First-principles data

With r2SCAN, we obtain for the (110) face of cubic IrMn3Si in P213 (slab thickness = 8.8 Å) a density of states within about 0.2 eV of the Fermi level of 0.504 states/eV per atom, a spin polarisation near the Fermi level of -15.25 % and a largest spin moment on one atom of 4.197 μB.

With r²SCAN+SOC, we obtain for the (001) face of tetragonal Pt4Ru5 in I4/mmm (slab thickness = 7.6 Å) (remark: doubtful) a density of states within about 0.2 eV of the Fermi level of 1.101 states/eV per atom.

With PBEsol, we obtain for tetragonal ordered Ta1.5Nb0.5Mo in P4/mmm a density of states within about 0.2 eV of the Fermi level of 0.935 states/eV per atom, a shear modulus (Hill average) of 67.91 GPa, a Young's modulus (Hill average) of 185.2 GPa, an elastic constant C11 of 349.9 GPa, an elastic constant C12 of 166.6 GPa and an elastic constant C13 of 166.9 GPa.

With PBEsol, we obtain for hexagonal CuAg3 in P63/mmc a density of states within about 0.2 eV of the Fermi level of 0.313 states/eV per atom.

With HSE06, we obtain for the (11-20) face of hexagonal Ga2Pt4HfY in P-6m2 (slab thickness = 10.7 Å) a density of states within about 0.2 eV of the Fermi level of 0.469 states/eV per atom.

With r2SCAN, we obtain for the (110) face of cubic lutetium polonide (LuPo) in Fm-3m (slab thickness = 8.7 Å) a density of states within about 0.2 eV of the Fermi level of 1.009 states/eV per atom.

Calculations on the (100) surface of La2Ir2Pt2P3 in I-4m2 (4.1 Å film) with r2SCAN yield a density of states within about 0.2 eV of the Fermi level of 0.585 states/eV per atom.

With r2SCAN, we obtain for tetragonal PtTa in P4/nmm a density of states within about 0.2 eV of the Fermi level of 0.430 states/eV per atom and a mean Fermi velocity of 5.604 10⁵ m/s.

Calculations on a (100)-oriented film of Ag3Pd (~12 Å slab cut parallel to {0001} of the hexagonal parent structure, with Au occupying the outermost Ag sites) with HSE06 yield a density of states within about 0.2 eV of the Fermi level of 0.206 states/eV per atom.

Calculations on tetragonal ZnNiTi4 in P4/mmm with HISS yield a density of states within about 0.2 eV of the Fermi level of 0.458 states/eV per atom.

With r2SCAN, we obtain for a (110)-oriented film of ZnAgPtSc (slab thickness of about 9 Å) (remark: doubtful) a density of states within about 0.2 eV of the Fermi level of 0.440 states/eV per atom.

With r²SCAN+rVV10, we obtain for orthorhombic NiPt2Ta in Pmmn a density of states within about 0.2 eV of the Fermi level of 0.482 states/eV per atom.

Calculations on the (001) face of tetragonal AlFeGe in P4/nmm (slab thickness = 5.5 Å) with HSE06 yield a density of states within about 0.2 eV of the Fermi level of 0.576 states/eV per atom.

Calculations on the (110) face of cubic ZnBa in Pm-3m (slab thickness = 11.3 Å) with r2SCAN yield a density of states within about 0.2 eV of the Fermi level of 0.878 states/eV per atom.

Calculations on a (110)-oriented film of InPd2Hf (around 10 angstroms thick, outermost indium swapped out for tin) with mTASK yield a density of states within about 0.2 eV of the Fermi level of 0.422 states/eV per atom.

Calculations on the (10-10) face of hexagonal ReBe2 in P63/mmc (slab thickness = 7.5 Å) with PBEsol yield a density of states within about 0.2 eV of the Fermi level of 0.510 states/eV per atom.

Calculations on the (001) surface of NiGe4 in P4/nbm (10.4 Å film) with WC yield a density of states within about 0.2 eV of the Fermi level of 0.359 states/eV per atom.

Calculations on a (110) film of PtSi (about 8 Å thick, with Ge for the outermost Si) with PBEsol yield a density of states within about 0.2 eV of the Fermi level of 0.458 states/eV per atom.

With PBEsol, we obtain for the (110) face of monoclinic IrFe2 in C2/m (slab thickness = 5.3 Å) a density of states within about 0.2 eV of the Fermi level of 1.490 states/eV per atom, a spin polarisation near the Fermi level of -1.03 % and a largest spin moment on one atom of 2.819 μB.

With r2SCAN, we obtain for the (001) surface of Pt2Pd4In in C2/m (12.5 Å film) a density of states within about 0.2 eV of the Fermi level of 0.878 states/eV per atom.

Calculations on the (001) face of orthorhombic NiRu2 in Cmcm (slab thickness = 6.3 Å) with r2SCAN yield a density of states within about 0.2 eV of the Fermi level of 1.227 states/eV per atom.

With optB88-vdW, we obtain for the (100) face of tetragonal Ga2ZnMgSr in I-4m2 (slab thickness = 4.4 Å) (remark: doubtful) a density of states within about 0.2 eV of the Fermi level of 0.471 states/eV per atom.

With HSE06, we obtain for the (010) surface of PtNiCu2Al6 in Cm (4.1 Å film) a density of states within about 0.2 eV of the Fermi level of 0.349 states/eV per atom.

With BEEF-vdW, we obtain for orthorhombic CoLuH3 in Cmcm a density of states within about 0.2 eV of the Fermi level of 0.229 states/eV per atom.

With PBEsol, we obtain for the (100) face of tetragonal ZnCoIr2 in I-4m2 (slab thickness = 9.2 Å) (remark: doubtful) a density of states within about 0.2 eV of the Fermi level of 1.121 states/eV per atom, a spin polarisation near the Fermi level of -24.56 % and a largest spin moment on one atom of 1.461 μB.

With PBEsol, we obtain for the (101) surface of Nb4Sn3 in I4/mmm (10.6 Å film) a density of states within about 0.2 eV of the Fermi level of 0.757 states/eV per atom.

Calculations on the (110) surface of TiPdNiSn in F-43m (8.8 Å film) with HSE06 yield a density of states within about 0.2 eV of the Fermi level of 0.528 states/eV per atom.

Calculations on the (100) face of tetragonal GaPtBa in P4/nmm (slab thickness = 11.6 Å) with rev-vdW-DF2 yield a density of states within about 0.2 eV of the Fermi level of 0.750 states/eV per atom.

With HSE12s, we obtain for orthorhombic Ga5Cu2Ba in Immm a density of states within about 0.2 eV of the Fermi level of 0.286 states/eV per atom.

Calculations on the (010) face of orthorhombic Zn6TiZr5 in Cmmm (slab thickness = 13.8 Å) with r²SCAN+rVV10 yield a density of states within about 0.2 eV of the Fermi level of 0.584 states/eV per atom.

With HSE06, we obtain for Zr5C4 in R-3m a density of states within about 0.2 eV of the Fermi level of 0.346 states/eV per atom.

Calculations on the (110) face of tetragonal Al2FeSc in P4/mmm (slab thickness = 6.2 Å) with r2SCAN yield a density of states within about 0.2 eV of the Fermi level of 0.644 states/eV per atom and a largest spin moment on one atom of 2.569 μB.